Simulation summary

| compound | case | method | remark | result |
|---|---|---|---|---|
| bare W(110) | ordered monolayer of the thiol C8H18S (R-SH → RS* + ½ H2, R = octyl) | r2SCAN+rVV10 on rev-vdW-DF2 geometries | this kind of calculation missed its lab check | packing density with the lowest energy per molecule (out of 3.54, 4.04 and 4.72) 3.54 molecules/nm² |
| Ti2PbC MAX phase | - | r2SCAN with spin–orbit coupling | not checked against measurements | squared Drude plasma energy (along a) 24.7 eV²; squared Drude plasma energy (along c) 4.12 eV² |
| breaking of the Si-N bond by F⁻(aq) in silicon nitride modeled as the cluster Si(NHSiH3)2F-NHSiH3 | 3 further explicit waters, etchant at 1 mol/L, an alternative to the lowest path found, associative path | DLPNO-CCSD(T)/CBS//B3LYP-D4 plus ωB97M-V/SMD solvation | this method missed its lab check; ωB97M-V's Si-N barriers are far below those from measured etch rates | Gibbs energy barrier at 25 °C (largest rise from the reactants or any minimum reached first) 87.3 kJ/mol |
| germanium-I | V_Ge-Sb_Ge pair, net spin 1 μB at charge -2 and 0 μB at charge -3 | HISS | such barriers missed their lab check, and real ones can be far lower | classical capture barrier from the configuration-coordinate curves (electron capture at charge -2) 0.07 eV; Marcus capture barrier (electron capture at charge -2) 0.10 eV |
| F in place of one Mo atom 4.4 Å below the Mo(110) surface | F relaxes off the site | rev-vdW-DF2 | this method missed its lab check on pure metals | substitution energy (F taken from gaseous HF minus ½ H2, Mo returned to solid Mo) 3.67 eV |
| gas-phase dissociative electron attachment e⁻ + 1-C6H12 → nPr + allyl⁻ | parent molecule: 1-hexene, allyl: allyl radical | ωB97M-V//ωB97X-D3(BJ) | not checked against measurements | thermochemical threshold energy at 0 K 2.64 eV |
| Ge-Cl cleavage by HF(aq) in Ge(OH)3-Cl | 3 further explicit waters, etchant at 1 mol/L, associative path | ωB97M-V/SMD//B3LYP-D4 | this method missed its lab check | electronic energy of the product complex relative to the separated reactants -42.6 kJ/mol |
| polar tetragonal (P4mm) BaTiO3(001) slab between the (001) faces of two short-circuited vanadium electrodes | 16 cation planes thick, ending in TiO2 below and BaO above, bcc V strained to fit the film, abrupt single-domain model, polarized away from the top interface, reached by spontaneous reversal from the opposite polarity | HSE06 band edges on the r2SCAN+rVV10 line-up | this method missed its lab check; the electrode is strained by up to 5.9%; carriers spilled into the film in r2SCAN+rVV10, so barriers and fields reflect a pinned band edge, not the interface | electron barrier (interface that the polarization points away from) -0.04 eV; electron barrier (interface that the polarization points toward) 0.37 eV; hole barrier (interface that the polarization points away from) 3.38 eV; hole barrier (interface that the polarization points toward) 2.97 eV |
| α-AlF3(01-12) with a single AlF3 ad-unit | reaction Al(PMe3)* + PMe3(g) → Al(PMe3)2* at the added Al atom (originally bonded to 5 F), 1.92 nm² cell | rev-vdW-DF2//r2SCAN+rVV10 | not checked against measurements; a state may be metastable | reaction energy of the ligand's uptake -1.37 eV |
| Ir(111) with a quarter monolayer of O adsorbed at fcc hollows in a (2×2) pattern | C atom (bonded to H, 2 C and Pt; one of 3 alike) of intact adsorbed Pt(MeCp)Me3, coverage 0.98 per nm² | PBEsol ΔSCF on r2SCAN+rVV10 geometries | its lab check passed, but had no case like this | core-level C 1s binding energy (from the Fermi level, calibrated to one measured line) 284.54 eV |
| gaseous SeCl3⁻ | singlet, anion of: selenium trichloride | ωB97X-D3(BJ) | - | shortest Se-Cl distance (center to ligand) 2.169 Å; longest Se-Cl distance (center to ligand) 2.419 Å; smallest Cl-Se-Cl angle 92 degrees; largest Cl-Se-Cl angle 176 degrees |
| SiCl4 adsorbed on the hydroxylated monoclinic HfO2 (-111) surface (2.3 terminal OH/nm² and 2.3 bridging OH/nm²) | coverage 0.76 per nm², reacted: split into SiCl3 (on Hf and O) and Cl (on Hf), 1 Si-Cl bond opened | HSE06-D3//r2SCAN+rVV10 | not checked against measurements; other products may be lower | reactive adsorption energy from the gas (negative if exothermic) -2.95 eV |